{"formula": "nickel tungstate", "sg": "No. 13", "case": "Sb-on-Ni substitution, on 1 of 4 sublattice sites", "xc": "r2SCAN", "remark": "not the ground state", "net spin moment of the cell [μB]": 5, "largest spin moment on one atom [μB]": 1.607}
{"formula": "CaLaRu2Sn2", "sg": "No. 99", "case": "Bi-on-Sn substitution (site 2 of 2), on 1 of 8 sublattice sites", "xc": "SCAN", "density of states within about 0.4 eV of the Fermi level [states/eV per atom]": 0.547}